* ZnAlGaSeTe3 [P1]: DFT-PBEsol bulk modulus 36 GPa
* Cs$_{2}$KLi$_{3}$Se$_{3}$O$_{12}$ [Imm2]: DFT-HSE06 theoretical band gap 6.05 eV
* MnRu$_{5}$Ga$_{4}$ [P4/mmm]: DFT-PBEsol elastic constant C13 179.2 GPa, elastic constant C33 341.0 GPa, elastic constant C44 134.8 GPa, largest spin moment on one atom 2.608 μB, Poisson's ratio (Hill average) 0.295, longitudinal speed of sound in a polycrystal 6.017 km/s
* KScTi2O6 [C2/c], (001) surface, 11.7 Å film: WC theoretical band gap 3.55 eV
* Ca$_{3}$Cu$_{8}$Ga$_{3}$ [P$\bar{1}$], scandium atom occupying a calcium lattice site (ScCa) (15-fold site), substitution level 1/6: MACE-MPA-0 (machine-learned potential) substitution energy -0.36 eV
* (100) SnHg$_{3}$S$_{4}$ surface [I$\bar{4}$2m], 12.0 Å thick film: DFT-PBEsol electron affinity 4.32 eV
* Ba3MoO6 [P21/c], Rb substituting for Ba (6-fold site), 1 in 12: DFT-r2SCAN net spin moment of the cell 1 μB, largest spin moment on one atom 0.351 μB
* (001) Nb$_{2}$Co$_{7}$ surface [C2/m], 11.7 Å thick film: DFT-PBEsol mean distance to the nearest neighbour 2.379 Å, distance between the film's outermost nuclei 9.874 Å, shortest distance between two atoms 2.259 Å
* BaY3Ru [Pmma], (001) surface, 6.6 Å film: DFT-HSE06 work function 2.63 eV
* (110) TaMn surface [Pm$\bar{3}$m], 8.6 Å thick film: HISS magnetic moment 0.52 μB per atom
* Tl$_{3}$CoCl$_{5}$ [I4/mcm]: DFT-PBEsol (remark: doubtful: it relaxed to a cell whose proportions differ from the given one's by over 8%) largest spin moment on one atom 2.339 μB
* AcPtI, bromine atom occupying an iodine lattice site (BrI) in a sheet, doped with 12.5% bromine: DFT-PBEsol electron affinity 3.98 eV